Simulation summary

At the DFT-r2SCAN level, LaTi4Pd2 in P4/nmm (remark: the magnetic order is undecided) shows a magnetic moment per atom of 0.0 μB/atom. According to r²SCAN+rVV10, FePb2Sb in C2/m (remark: the magnetic order is undecided) has a magnetic moment per atom of 0.7 μB/atom. At the r²SCAN+rVV10 level, Mg2SiTe4 in P-42c shows a magnetic moment per atom of 0.0 μB/atom. According to DFT-r2SCAN, Ti2TaN2 in P-1 has a magnetic moment per atom of 0.0 μB/atom. At the DFT-r2SCAN level, Mn3Pd5 in Cmmm shows a magnetic moment per atom of 0.5 μB/atom. According to r²SCAN+rVV10, Ta3Te5 in P21/m (remark: the magnetic order is undecided) has a magnetic moment per atom of 0.0 μB/atom. According to HSEsol, CaIn4I6 in P4/mnc has a magnetic moment per atom of 0.0 μB/atom. According to DFT-r2SCAN, Ti4O3N2 in Pmmm has a magnetic moment per atom of 0.0 μB/atom. According to DFT-r2SCAN, RbNaCoMnSe3 in Pccn has a magnetic moment per atom of 0.0 μB/atom. According to r²SCAN+rVV10, Cs2AgAlAs2 in P42/m has a magnetic moment per atom of 0.0 μB/atom. According to DFT-r2SCAN, W2Be2C3 in P63/mmc has a magnetic moment per atom of 0.0 μB/atom. At the DFT-r2SCAN level, GaAlBN3 in P1 shows a magnetic moment per atom of 0.0 μB/atom. At the DFT-r2SCAN level, CoIr7 in Fm-3m (remark: the magnetic order is undecided) shows a magnetic moment per atom of 0.4 μB/atom. According to r²SCAN+rVV10, CrRuTe3 in C2/m (remark: the magnetic order is undecided) has a magnetic moment per atom of 0.5 μB/atom. At the DFT-r2SCAN level, ZnAl2B2ON4 in P21 shows a magnetic moment per atom of 0.0 μB/atom. At the r²SCAN+U level, MgMo2O4 in P2/m shows a magnetic moment per atom of 0.0 μB/atom.